With DFT (r2SCAN), we obtain for Ti5Te4 [I4/m] a density of states at the Fermi energy of 0.52 per eV per atom.

With r2SCAN+rVV10, we obtain for NaInSn2Br8 [P2/m] a DOS effective mass md* of the conduction band of 2.4 mₑ, a conduction band effective density of states Nc at 300 K of 9.2e+19 cm⁻³, an energy of the next conduction band above the lowest one of 1.43 eV, an effective mass of holes of 0.78 mₑ, a valence-band density-of-states effective mass of 1.1 mₑ and an effective density of states at the valence band edge at 300 K of 3e+19 cm⁻³.

Calculations on Ca2CeN2 [R-3m] with r2SCAN+rVV10 yield an ε2 at 0.5 eV excluding the intraband (Drude) term of 12, an ε2 at 0.75 eV excluding the intraband (Drude) term of 4.7, an ε2 at 1 eV excluding the intraband (Drude) term of 3.2, an ε2 at 1.25 eV excluding the intraband (Drude) term of 3.0, an ε2 at 1.5 eV excluding the intraband (Drude) term of 2.1 and an ε2 at 2 eV excluding the intraband (Drude) term of 3.0.

Calculations on W3MoTe8 [P-6m2] with hybrid DFT (HSE06) yield a calculated Eg^dir of 1.24 eV, a calculated energy gap including spin-orbit interaction of 0.89 eV and a calculated direct band gap with SOC of 0.92 eV.